{"formula": "InGaZnO4 in the amorphous state", "case": "O atom (bonded to 2 In and 2 Zn; 2.78 Å from the defect) at an O vacancy holding one H (charge -1; as H on metal; the missing O was bonded to 1 In and 2 Ga; nearest metals Ga at 1.5 Å, Zn at 1.6 Å, Zn at 2.3 Å, Ga at 2.5 Å and Ga at 3.0 Å)", "xc": "r2SCAN meta-GGA", "remark": "not checked against measurements; a learned potential made the glass; metals trap two of the electrons, and in HSE06 such forms are almost never as stable as charge +1; without the cell's charged background, about 0.2 eV higher per unit of positive charge; with the core hole its sign may differ", "initial-state O 1s core-level shift (CLS) from the mean O binding energy in the defect-free film [eV]": -0.32, "O 1s binding energy shift without final-state effects, relative to the same atom in the absence of the defect [eV]": -0.40}